| crystal | space group | functional | density of states within about 0.2 eV of the Fermi level [states/eV per atom] | mean Fermi velocity [10⁵ m/s] |
|---|---|---|---|---|
| Nb2PtCu | I4/mmm, no. 139 | DFT-HSE06 | 0.493 | 6.972 |